r2SCAN gives monoclinic CaMg₂F₆(110) (C2/m, monoclinic) a surface energy of 0.6 J/m².
r2SCAN+U+rVV10 predicts that the (100) surface of orthorhombic FeO(NO₃) (Pna2₁, orthorhombic) has a surface energy of 0.3 J/m².
r2SCAN gives the (010) surface of LiMg4RhF12 (Cmm2) a surface energy of 0.8 J/m².
r2SCAN+rVV10 predicts that orthorhombic DyScS₃(121) (Pnma, orthorhombic) (different surface termination) has a surface energy of 1.0 J/m².
r2SCAN predicts that cubic Pt₃Ga₃Ge₄(111) (Im3̄m, cubic) has a surface energy of 0.7 J/m².
r2SCAN predicts that monoclinic Fe₂Pd₅Pt₂(101̄) (Cm, monoclinic) has a surface energy of 1.8 J/m².
r2SCAN gives tetragonal TiFe₅Si₂(100) (P4/mmm, tetragonal) a surface energy of 2.2 J/m².
r2SCAN gives rhombohedral Sc₂Fe₃Co(011̄5) (R3̄m, rhombohedral) a surface energy of 2.2 J/m².
r2SCAN predicts that triclinic Ni₁₁OsP₄(010) (P1, triclinic) (spin-unpolarized) has a surface energy of 1.6 J/m².
r2SCAN predicts that tetragonal CaCdBe₂F₈(110) (I4̄m2, tetragonal) has a surface energy of 0.6 J/m².
r2SCAN predicts that tetragonal NiGa₄(001) (I4/mmm, tetragonal) (spin-unpolarized) has a surface energy of 0.7 J/m².
r2SCAN predicts that tetragonal V₅Mn₄Fe₂(001) (I4/mmm, tetragonal) has a surface energy of 2.8 J/m².
r2SCAN+rVV10 predicts that trigonal Ga₅AlO₉(112̄2) (P3̄, trigonal) has a surface energy of 1.9 J/m².
r2SCAN+rVV10 predicts that the (010) surface of BiCo2SbS2 (P21) (no spin) has a surface energy of 1.1 J/m².
r2SCAN gives the (211) surface of Cr2NbO6 (P42/mnm) a surface energy of 1.2 J/m².
r2SCAN gives orthorhombic MgPd₂As(100) (Pnma, orthorhombic) a surface energy of 0.8 J/m².